crystal & space group & system & measured & theory & calculated band-gap energy [eV] \\
\hline
rhombohedral indium gallium selenide (InGaSe$_{2}$) & R3m & - & - & PBE+D3(BJ) & 0.36 \\
rhombohedral HfNCl (hafnium nitride chloride) & R-3m & +1.5% biaxial strain parallel to (0001), zero out-of-plane strain & unstrained HfNCl (β, R-3m): band gap 3.5 eV (indirect, approximate) & r²SCANh & 3.21 \\
HfO2 & Pca21 & - & HfO2 (monoclinic, P21/c): band gap 5.7 eV & WC & 4.20 \\
rhombohedral rubidium cadmium phosphide (RbCd$_{4}$P$_{3}$) & R-3m & - & - & PBE0 & 1.21 \\